First-principles data

r2SCAN predicts that neutral antisite zirconium on the nickel sublattice (site 4 of 4) in Zr2FeNi9 in No. 123 (48-atom cell, from the pure elements) has a formation energy of 1.34 eV.